DFT results

zero-bias junction of FE Hf₀.₅Zr₀.₅O₂(001) (Pca2_1) with N-terminated TiN(111) on both sides, d = 10 cation planes, ordered cation sublattice, B1-phase TiN strained to be commensurate with the film, one domain, abrupt junctions, P referred to the cubic fluorite parent phase by PBEsol with a finer k-mesh on r2SCAN+rVV10 geometries (remark: the same calculation in HSE06 missed its lab check; an electrode reconstructed) -> electron barrier (interface that the polarization points away from) 2.32 eV, electron barrier (interface that the polarization points toward) 3.86 eV, hole barrier (interface that the polarization points away from) 1.74 eV, hole barrier (interface that the polarization points toward) 0.20 eV